Simulation summary

Within ωB97X-D3(BJ), the gas-phase abstraction In(CH3)3 + Cl → In(CH2)(CH3)2 + HCl is found to have a Hirshfeld charge of In in the first product of 0.58 e, a length of the new chlorine–hydrogen bond in the second reaction product of 1.28 angstrom, a Cl-H Mayer BO (bond formed, product 2) of 0.99 and a Hirshfeld atomic charge of Cl in the second reaction product of -0.13 e.